GGA-PBEsol gives NiCu5 [P4/mmm] a calculated energy band gap of 0.00 eV.
RPBE predicts that AgAu2Pt [F-43m] has a lowest zone-center optical phonon frequency (negative if imaginary) of 81.95 1/cm.
rev-vdW-DF2 gives HfZr [P-6m2] (at 3 GPa) a volume of 22.0 Å^3/atom.
PET-OMat-S+D3(BJ) (machine-learned potential) predicts that TaF5 (tantalum(V) fluoride) [I4/m] has a c44 of 13.26 GPa and a Poisson's ratio νH in the Hill approximation of 0.198.